crystal; symmetry; expt.; functional; result
NaAuO2; Cmcm, orthorhombic; -; DFT-r2SCAN; "density ρ 7.13 g/cc; decomposition energy ΔE_d (compound minus competing phases) 51 meV per atom; atomisation energy per atom 3.40 eV atom⁻¹"
Li3Hg; I-43m, cubic; -; DFT-r2SCAN; "density ρ 5.14 g/cc; decomposition energy ΔE_d (compound minus competing phases) 43 meV per atom; atomisation energy per atom 1.54 eV atom⁻¹; electronic DOS g(E_F) 0.31 per eV per atom"
I2O5; P21/c, monoclinic; density = 5.08 g/cm³; r²SCAN+rVV10; "density ρ 5.30 g/cc; decomposition energy ΔE_d (compound minus competing phases) -59 meV per atom; atomisation energy per atom 2.74 eV atom⁻¹"
KRe3O2N4; Cm, monoclinic; -; r²SCAN+rVV10; "density ρ 8.09 g/cc; decomposition energy ΔE_d (compound minus competing phases) 0 meV per atom; atomisation energy per atom 5.74 eV atom⁻¹"
hexagonal GeSb4Te7; P-3m1, trigonal; density = 6.503 g/cm³ (trigonal, calculated from lattice parameters); vdW-DF-cx; "density ρ 6.51 g/cc; decomposition energy ΔE_d (compound minus competing phases) 0 meV per atom"
K3P7S19; P1, triclinic; -; r²SCAN+rVV10; "density ρ 2.25 g/cc; decomposition energy ΔE_d (compound minus competing phases) 33 meV per atom; atomisation energy per atom 3.43 eV atom⁻¹"
CsNaH2; P4/nmm, tetragonal; -; r²SCAN+rVV10; "density ρ 2.99 g/cc; decomposition energy ΔE_d (compound minus competing phases) 3 meV per atom; atomisation energy per atom 1.94 eV atom⁻¹"
VMoCo2B6; Amm2, orthorhombic; -; DFT-PBE; "density ρ 6.73 g/cc; decomposition energy ΔE_d (compound minus competing phases) 30 meV per atom; atomisation energy per atom 6.42 eV atom⁻¹; electronic DOS g(E_F) 0.36 per eV per atom"
Fe2O3; P63/mmc, hexagonal; Fe2O3 (hematite, R-3c): density = 5200 kg/m³, or 5.2 g/cm³ (293 K); r²SCAN+U; "density ρ 4.95 g/cc; decomposition energy ΔE_d (compound minus competing phases) 103 meV per atom"
LiYGa; Immm; -; DFT-PBE; "density ρ 4.30 g/cc; decomposition energy ΔE_d (compound minus competing phases) 98 meV per atom; atomisation energy per atom 3.16 eV atom⁻¹; electronic DOS g(E_F) 0.92 per eV per atom"
BaLuAcHfO6; R3; -; DFT-r2SCAN; "density ρ 9.02 g/cc; decomposition energy ΔE_d (compound minus competing phases) 17 meV per atom; atomisation energy per atom 7.02 eV atom⁻¹"
Na3Nb5O10; Amm2, orthorhombic; -; DFT-r2SCAN; "density ρ 5.20 g/cc; atomisation energy per atom 6.09 eV atom⁻¹; electronic DOS g(E_F) 0.22 per eV per atom"
TaS2; P63/mmc, hexagonal; "density = 6.86 g/cm³ (hexagonal); TaS2 (phase not stated): cohesive energy = 5.87 eV per atom"; DFT-PBE; "density ρ 6.01 g/cc; atomisation energy per atom 5.82 eV atom⁻¹; electronic DOS g(E_F) 0.81 per eV per atom"
Ba2SrMnTc2O9; R-3m, rhombohedral; -; r²SCAN+U; "density ρ 6.18 g/cc; decomposition energy ΔE_d (compound minus competing phases) 36 meV per atom"
LiNiO2; Pmmn, orthorhombic; LiNiO2 (R-3m): density = 4.8 g/cm³; r²SCAN+U; "density ρ 4.86 g/cc; decomposition energy ΔE_d (compound minus competing phases) 8 meV per atom"
BaB2O2F4; C2, monoclinic; -; DFT-PBE; "density ρ 3.30 g/cc; decomposition energy ΔE_d (compound minus competing phases) 21 meV per atom; atomisation energy per atom 5.86 eV atom⁻¹"
LiH2PO2; C2/m, monoclinic; -; rev-vdW-DF2; density ρ 1.55 g/cc
KAs4O6Br; P6/mmm, hexagonal; -; rev-vdW-DF2; "density ρ 3.94 g/cc; decomposition energy ΔE_d (compound minus competing phases) -30 meV per atom"
MnScTiO4; C2/c, monoclinic; -; r²SCAN+U; density ρ 4.19 g/cc
KPdO2(NO3); P3; -; DFT-r2SCAN; "density ρ 3.50 g/cc; decomposition energy ΔE_d (compound minus competing phases) 31 meV per atom; atomisation energy per atom 3.79 eV atom⁻¹; electronic DOS g(E_F) 0.26 per eV per atom"
YCuS2; P21/c, monoclinic; -; DFT-PBE; "density ρ 4.80 g/cc; decomposition energy ΔE_d (compound minus competing phases) 5 meV per atom; atomisation energy per atom 4.85 eV atom⁻¹"
NdSn5Sb4; R-3m; -; DFT-PBEsol; "density ρ 6.90 g/cc; electronic DOS g(E_F) 0.60 per eV per atom"
KLuMo2O8; P-3m1; -; DFT-r2SCAN; "density ρ 4.04 g/cc; decomposition energy ΔE_d (compound minus competing phases) 21 meV per atom; atomisation energy per atom 5.86 eV atom⁻¹"
CaMg2InN3; P3m1, trigonal; -; DFT-r2SCAN; "density ρ 4.23 g/cc; decomposition energy ΔE_d (compound minus competing phases) 4 meV per atom; atomisation energy per atom 3.92 eV atom⁻¹"
GeF2; Pnma, orthorhombic; "GeF2 (P212121): cohesive energy = 4.19 eV per atom (heats of formation); GeF2 (orthorhombic, P212121): density = 3.64 g/cm³ (298 K)"; r²SCAN+rVV10; "density ρ 3.47 g/cc; decomposition energy ΔE_d (compound minus competing phases) 77 meV per atom; atomisation energy per atom 4.09 eV atom⁻¹"
Ti3N4; Pm-3m; -; DFT-r2SCAN; "density ρ 4.67 g/cc; atomisation energy per atom 6.16 eV atom⁻¹; electronic DOS g(E_F) 0.34 per eV per atom"
Rb2Te; P6222, hexagonal; Rb2Te (phase not stated): density = 3.62 g/cm³ (pycnometric); r²SCAN+rVV10; "density ρ 4.00 g/cc; decomposition energy ΔE_d (compound minus competing phases) 122 meV per atom; atomisation energy per atom 2.46 eV atom⁻¹"
Fe3Te; Pmmn; -; r²SCAN+rVV10; "density ρ 7.23 g/cc; decomposition energy ΔE_d (compound minus competing phases) 59 meV per atom; atomisation energy per atom 4.31 eV atom⁻¹; electronic DOS g(E_F) 0.48 per eV per atom"
ScRu2; Fd-3m, cubic; -; DFT-PBE; "density ρ 8.33 g/cc; atomisation energy per atom 6.21 eV atom⁻¹; electronic DOS g(E_F) 1.13 per eV per atom"
AuSbTe; C2/c, monoclinic; -; DFT-r2SCAN; "density ρ 8.70 g/cc; decomposition energy ΔE_d (compound minus competing phases) -42 meV per atom; atomisation energy per atom 2.88 eV atom⁻¹"
LiMg2AgC6; P-1, triclinic; -; DFT-r2SCAN; "density ρ 2.56 g/cc; atomisation energy per atom 4.98 eV atom⁻¹"
C3H4O2Se; P1, triclinic; -; r²SCAN+D4; "density ρ 2.36 g/cc; decomposition energy ΔE_d (compound minus competing phases) 273 meV per atom"